NaOH (R3m) | r2SCAN meta-GGA | D_calc 2.22 g/cm³ [experiment: NaOH (Cmcm): density = 2.03 g/cm³]